Simulation summary

ZnIr4Nb3 (P4/mmm), Ir-site Rh (Rh_{Ir}) (next to 4 Ir and 8 Nb), sublattice concentration 1/16; r2SCAN+rVV10; substitution energy E_sub 0.21 eV
Ni2AgSn4 (R-3m), Mn substituting for Ni, 1 in 8; r2SCAN; substitution energy E_sub 0.83 eV
ZnCo2Zr (P4/mmm), Zn-site Cd (Cd_{Zn}), sublattice concentration 1/8; PET-OMAD-S (machine-learned potential); substitution energy E_sub 0.74 eV
1T-HfTe2 (P-3m1), Ir substituting for Hf, 1 in 9; rVV10; substitution energy E_sub 2.30 eV